First-principles data

4H-SiC (space group P63mc), Y on C's site, on the 2a site with 4 Si neighbours at a mean 1.89 Å, in the growth that favours it most, with chemical potentials relative to the elements of -1.62 eV for Y and -0.4 eV for C by r²SCAN with HSE06 band edges (remark: not converged with the cell's size; not checked against measurements) → charge-state +2 formation energy (E<sub>F</sub> at the VB maximum) 7.38 eV, charge-state +1 formation energy (E<sub>F</sub> at the VB maximum) 9.47 eV, charge-state 0 formation energy (E<sub>F</sub> at the VB maximum) 12.09 eV, charge-state -1 formation energy (E<sub>F</sub> at the VB maximum) 14.69 eV, midgap formation energy 10.51 eV
H-terminated Si(110) (one H per surface Si atom), band of the Si-H stretch of SiH bonded to three Si (the higher in wavenumber of 2 such; one mode per cell) at the reacting site after the step Si-H* + SiMe3(NMe2) → Si-SiMe3* + HNMe2, slab model with a cell area of 1.3 nm² by r²SCAN+rVV10 (remark: not checked against measurements; this method's intensities are noisy on Si and Ge, and weak ones by twofold or more; the product may have lower forms) → IR band intensity per simulation cell (electric field along the surface normal) 2.9 km/mol
low-density a-InGaZnO<sub>4</sub> (ρ = 5.53 g/cm³), O atom (bonded to 2 In and 1 Ga; 3.53 Å from the defect) at an O vacancy holding one H (charge +1; as H on metal; the missing O was bonded to 3 In and 1 Zn; nearest metals In at 1.8 Å, In at 2.5 Å, In at 2.8 Å, In at 2.9 Å and Zn at 3.0 Å) by DFT (r2SCAN) (remark: not checked against measurements; a learned potential made the glass; without the cell's charged background, about 0.2 eV higher per unit of positive charge; with the core hole its sign may differ) → initial-state ΔBE(O 1s) vs. the O mean in the defect-free film 0.15 eV, initial-state O 1s core-level binding energy shift relative to the same atom in the defect-free structure -0.12 eV
tantalum on the lithium sublattice at the 180-degree (11-20) domain wall in R3c-phase LiTaO<sub>3</sub>, Y-wall, charge state +4, defect site (0.25, 0.25, 0.25) in rhombohedral coordinates of the non-polar reference structure, 81 Å² wall area per defect by HSE06 on r²SCAN+rVV10 geometries (remark: not checked against measurements) → energy barrier for moving the defect-free domain wall over the same wall area 0.099 eV
reaction Ru(Me-amd)* → Ru(CH3NC(CH3)NCH2)* + H* on Ru/Si-terminated CsCl-type RuSi(110), Me-amd: N,N'-dimethylacetamidinate by harmonic transition-state theory on optB88-vdW//rev-vdW-DF2 (remark: the same calculation in rev-vdW-DF2 missed its lab check on barriers) → log10 of the forward rate constant in s⁻¹ at 200 °C 3.4, log10 of the forward rate constant in s⁻¹ at 300 °C 5.0, log10 of the forward rate constant in s⁻¹ at 400 °C 6.1, log10 of the reverse rate constant in s⁻¹ at 300 °C, per site at unit coverages 6.8
Nb5Si3B (space group P63/mcm), r2SCAN structure by HSE06 + Boltzmann transport with a constant mean free path (remark: the same calculation in r2SCAN missed its lab check; the mean Hall coefficient's sign depends on the scattering that is assumed) → low-field Hall coefficient R<sub>0</sub> for H ∥ a at T = 295 K -0.953 ×10⁻¹⁰ m³/C, weak-field ordinary Hall constant at 295 K for a c-axis field (positive if hole-like) 4.62 ×10⁻¹⁰ m³/C, orientationally averaged weak-field ordinary Hall coefficient at 295 K 0.904 ×10⁻¹⁰ m³/C
180° DW on (100) in o-HfO<sub>2</sub> (Pca21), with the tetragonal pattern reversed and the polar layers in register, strained across the polar axis by +3% along a and 0% along b by r²SCAN+rVV10 (remark: not checked against measurements) → E<sub>DW</sub> 328.1 mJ/m², domain-wall migration barrier for a one-step move of the whole wall, oxygen crossing the cation plane 27.1 mJ/m², field that removes the barrier for the whole wall to move at 0 K (with oxygen crossing the cation plane) 2.5 MV/cm, polarization jump across the wall, with O passing through the cation plane 142.9 μC/cm2, excess length normal to the domain wall -10 pm
pristine (0001) face of beta-Si<sub>3</sub>N<sub>4</sub>, band of the C-H stretch of CH3 bonded to C (the 3rd highest in wavenumber of 3 such; one mode per cell) at the reacting site after the step Hf(NEtMe)4 → Hf(NEtMe)3* + NEtMe*, slab model with a cell area of 1.5 nm² by rev-vdW-DF2 (remark: such values missed their lab check in r2SCAN+rVV10; the product may have lower forms) → ν̃_harm 2825 1/cm
isolated Kr⁰–Pt⁰ atom pair, lowest electronic state found, relative to the separated-atom limit by scalar-relativistic Hartree-Fock (remark: not checked against measurements; lacks spin-orbit coupling, which matters here) → interaction energy at a separation of 1.1 Å 147.5 eV, interaction energy at a separation of 1.2 Å 94.34 eV, interaction energy at a separation of 1.3 Å 61.05 eV, interaction energy at a separation of 1.4 Å 39.77 eV, interaction energy at a separation of 1.5 Å 25.95 eV, interaction energy at a separation of 1.6 Å 16.92 eV
wurtzite AlN with Ca on 8.33% of the cation sites and Hf on 8.33% of the cation sites, (0001) film at +2% biaxial strain, one quasi-random Al40Ca4Hf4N48 cell by DFT (LDA) (remark: the same calculation in HSE06 missed its lab check) → theoretical band gap (counting any defect levels) 2.49 eV
gaseous CoCp2, name: bis(cyclopentadienyl)cobalt by ωB97M-V//ωB97X-D3(BJ) (remark: a ground state's spin is unsure) → electronic energy of the quartet relative to the doublet 0.12 eV
adsorbate-free Pt (111) facet, surface Pt atom (bonded to H and 9 Pt; level with the adsorbate-free surface's top heavy atom; one of 3 alike) beside the adsorbed product of the step Ru(dmbd)(CO)3 → C9H9O3Ru* + H* (Ru(dmbd)(CO)3 dissociates at a C-H bond of one of the diene's methyls; dmbd = 2,3-dimethylbutadiene), adsorbed at a surface density of 0.94 × 10¹⁴ per cm² by PBEsol ΔSCF on r²SCAN+rVV10 geometries (remark: its lab check passed, but had no case like this; the program warned about the relaxation's electronic state; the product may have lower forms) → Pt 4f7/2 binding energy (referenced to the Fermi level, calibrated to one measured line) 70.86 eV, Pt 4f7/2 binding energy shift relative to the substrate peak -0.20 eV
SiHCl<sub>2</sub>* → SiCl<sub>2</sub>* + H* on Si-terminated TiSi(210) (b < c < a) by r²SCAN+rVV10//rev-vdW-DF2 (remark: not checked against measurements) → ΔE<sub>rxn</sub> (species adsorbed separately) 0.20 eV
a-SiO<sub>2</sub> functionalized with OH at 4.1 groups/nm², C atom (in a molecule with no bond to the surface; bonded to 3 H and C) of intact adsorbed EtOH, adsorbed at a surface density of 0.69 × 10¹⁴ per cm² by r²SCAN ΔSCF on r²SCAN+rVV10 geometries (remark: not checked against measurements; one small patch, and a learned potential made the glass; the surface is metastable, as it has a lower form) → core-level C 1s binding-energy shift (relative to C bonded to 3 H and C in gaseous EtOH) -0.46 eV, initial-state part of the C 1s shift (relative to C bonded to 3 H and C in gaseous EtOH) 0.42 eV, final-state (screening) part of the C 1s shift (relative to C bonded to 3 H and C in gaseous EtOH) -0.88 eV
S substituting for Si at the coincidence interface of B20 CoSi(001) with Ta-terminated WC-type TaN(0001), solute coverage 1 atom per 1.54 nm², 8:21 coincidence cell, 0° rotation, TaN strained -0.5% and -1.5% by DFT (r2SCAN) (remark: not checked against measurements; an idealized interface, with no sites tried inside the TaN; the host has moments that may be an artifact; the interface was relaxed in a higher electronic state; the conductor would break within itself first) → ΔE<sub>seg</sub> (substitutional site in bulk CoSi → TaN fracture surface, < 0 if bound) -4.05 eV
Ti(NH<sub>2</sub>)I<sub>3</sub>(ad) → Ti(HI)(NH)I<sub>2</sub>(ad) on TiN(100) (N/Ti-terminated) by r²SCAN+rVV10//rev-vdW-DF2 (remark: this method puts whole depositions too far uphill) → ΔE<sub>rxn</sub> (species adsorbed separately) 2.45 eV
the Zr vacancy on Al-terminated P6/mmm Zr4Al3(0001), ideal cut, lowest-energy termination by DFT-PBEsol (remark: the same calculation in r2SCAN missed its lab check on pure metals' adatoms; its lowest form is Al vacancy plus Al on Zr's site) → migration activation energy 2.98 eV, total activation energy of diffusion (E<sub>form</sub> + E<sub>mig</sub>), stoichiometric crystal at 300 °C 6.02 eV, saddle-point energy relative to the unreconstructed defect 2.52 eV
Si dangling bond with three Si back-bonds in the near-interface region of Si(001) covered by Al<sub>2</sub>O<sub>3</sub>, 0.9 Å into the Si from interface 1, the upper (001) face of Si against Al2O3, total charge 0, reaction: Si• + H2 → Si-H + H by LC-ωPBE (remark: one path at one site in one model; the bonds that change differ from those named; the released atom ends up bonded, not free; the same calculation in HSE06 missed its lab check) → forward barrier height 1.05 eV, E<sub>a</sub>,rev 1.76 eV, ΔE = E<sub>final</sub> − E<sub>initial</sub> -0.70 eV
amorphous phase of HfSiO<sub>4</sub>, one Ne atom, at the migration bottleneck of one glass model, inside a ring with 2 Hf, 4 Si and 6 O members, centred 1.85 Å from the nearest atom before gas insertion, tightest contact 2.29 Å from guest Ne to host O by transition-state theory on r²SCAN+rVV10 (remark: not checked against measurements; a learned potential made the glass; uncertain by an order of magnitude or more; a real film may be far more permeable) → log10 of that cell's dilute-gas permeability in mol/(m s Pa) at 25 °C -27.6, log10 of that cell's dilute-gas permeability in mol/(m s Pa) at 200 °C -22.6, log10 of that cell's dilute-gas permeability in mol/(m s Pa) at 400 °C -20.0, log10 of that cell's dilute-gas permeability in mol/(m s Pa) at 900 °C -17.3
solid W(acac)(OMe)3O, molecular crystal in the P21/c structure, primitive cell of 4 formula units by r²SCAN+rVV10//rev-vdW-DF2 (remark: the same calculation in rev-vdW-DF2 missed its lab check on differences between like compounds; melting and decomposition are ignored) → vapour pressure at 25 °C expressed as log₁₀(p/Pa) -4.9, vapour pressure at 75 °C expressed as log₁₀(p/Pa) -1.7, vapour pressure at 125 °C expressed as log₁₀(p/Pa) 0.7, vapour pressure at 175 °C expressed as log₁₀(p/Pa) 2.6, temperature at which the vapour pressure of the solid reaches 1 Torr 434 K
CCOH(a) → CCO(a) + H(a) on the Ru(0001) facet by rev-vdW-DF2 (remark: this method missed its lab check) → activation energy from the adsorbed reactant 1.05 eV
clean C54-TiSi<sub>2</sub>(001) surface, reaction MoO2Cl2 → MoOCl* + O* + Cl* (in which further bonds part too), 1.57 nm² periodic slab model by optB88-vdW//r²SCAN+rVV10 (remark: not checked against measurements; other bonds change too; the slab has a lower form) → adsorbed-product state energy with respect to the isolated reactants (with annealing of the surface) -5.75 eV
amorphous InGaZnO_x (In/Ga/Zn molar ratio 1/3/6), O atom (neighbours Zn at 1.93 Å (which has 4 O), Zn at 1.95 Å (4 O), Zn at 2.01 Å (5 O), In at 2.45 Å (4 O); 3.71 Å from the defect) at an O vacancy holding one H (charge -1; as H on metal; the missing O was bonded to 1 In, 1 Ga and 2 Zn; nearest metals Ga at 1.9 Å, Zn at 2.0 Å, Zn at 2.3 Å, In at 2.9 Å and Zn at 3.5 Å) by LAK on r²SCAN geometries (remark: such values missed their lab check; a learned potential made the glass; it may ionize in a larger cell; metals trap two of the electrons, and in HSE06 such forms are almost never as stable as charge +1) → electric quadrupole coupling constant C_Q of the O-17 nucleus -2.65 MHz, η (EFG) 0.53
the gas-phase dissociation InMe(iPr) → InMe + iPr by r²SCAN-D4//ωB97X-D3(BJ) (remark: not checked against measurements) → bond dissociation energy (BDE) at 0 K 0.67 eV